Calculated properties

According to r²SCAN, triclinic La$_{20}$Cu$_{9}$O$_{40}$ (lanthanum copper oxide) in P$\bar{1}$, triclinic has an electron mass (at 4° from [110]) of 2.9 m_e and an electron mass (at 5° from [101]) of 4.5 m_e.
At the r²SCAN+rVV10 level, rhombohedral GdTa$_{6}$Cl$_{18}$ (gadolinium tantalum chloride) in R$\bar{3}$, rhombohedral shows an electron mass (in the ab plane) of 42 m_e and an electron mass (along c) of 13 m_e.
At the r²SCAN level, monoclinic CaPd$_{3}$F$_{9}$ (calcium palladium fluoride) in Cc, monoclinic shows an electron mass (at 9° from the normal to the bc plane) of 3.4 m_e, an electron mass (along b) of 7.8 m_e and an electron mass (at 9° from c) of 20 m_e.
According to r²SCAN+rVV10, trigonal MnS$_{2}$ (manganese sulfide) in P$\bar{3}$m1, trigonal has an electron mass (in the ab plane) of 0.86 m_e and an electron mass (along c) of 3.3 m_e.
At the r²SCAN+rVV10 level, monoclinic Tl$_{5}$SbSe$_{4}$ in C2/m, monoclinic shows an electron mass (at 11° from the normal to the bc plane) of 0.17 m_e, an electron mass (along b) of 0.25 m_e and an electron mass (at 11° from c) of 0.42 m_e.
According to r²SCAN+rVV10, BiN3S4Cl4 in P-1 has an electron mass (at 3° from a) of 3.9 m_e and an electron mass (at 11° from [011]) of 34 m_e.
At the r²SCAN level, monoclinic Y$_{5}$O$_{4}$(TeO$_{3}$)$_{2}$Cl$_{3}$ in C2/m, monoclinic shows an electron mass (along b) of 0.57 m_e, an electron mass (along c) of 1.5 m_e and an electron mass (normal to the bc plane) of 36 m_e.
According to r²SCAN+U+rVV10, NaLiVBr6 in C2 has an electron mass (at 9° from c) of 1.9 m_e, an electron mass (at 9° from the normal to the bc plane) of 2.9 m_e and an electron mass (along b) of 3.0 m_e.
According to r²SCAN+rVV10, orthorhombic K$_{2}$As$_{2}$P in Fmmm, orthorhombic has an electron mass (along c) of 0.36 m_e, an electron mass (along a) of 1.2 m_e and an electron mass (along b) of 1.8 m_e.
At the r²SCAN+rVV10 level, trigonal NaLiPuBr$_{6}$ (sodium lithium plutonium bromide) in P$\bar{3}$1c, trigonal shows an electron mass (in the ab plane) of 28 m_e and an electron mass (along c) of 6.8 m_e.
At the r²SCAN+rVV10 level, monoclinic CH$_{7}$N$_{9}$ in P2$_{1}$/c, monoclinic shows an electron mass (along b) of 5.6 m_e and an electron mass (at 3° from c) of 9.9 m_e.
At the r²SCAN+rVV10 level, C20H18N2O2S2 in P-1 shows an electron mass (at 10° from a) of 4.0 m_e, an electron mass (at 12° from the normal to the ab plane) of 8.3 m_e and an electron mass (at 9° from the normal to the ac plane) of 24 m_e.
At the r²SCAN+rVV10 level, AlSiTe3 in P-31m shows an electron mass (in the ab plane) of 0.37 m_e and an electron mass (along c) of 0.57 m_e.
At the r²SCAN level, monoclinic ordered K$_{0.5}$Na$_{1.5}$AgP in Pm, monoclinic shows an electron mass (along b) of 0.15 m_e, an electron mass (at 3° from the normal to the ab plane) of 0.46 m_e and an electron mass (at 3° from a) of 0.73 m_e.
At the r²SCAN+U level, orthorhombic NiTeO$_{4}$ in Imma, orthorhombic shows an electron mass (along b) of 0.42 m_e, an electron mass (along c) of 0.66 m_e and an electron mass (along a) of 0.80 m_e.
According to r²SCAN+rVV10, monoclinic C$_{12}$H$_{19}$O$_{4}$P in P2$_{1}$, monoclinic has an electron mass (at 3° from a) of 4.8 m_e, an electron mass (along b) of 6.0 m_e and an electron mass (at 3° from the normal to the ab plane) of 20 m_e.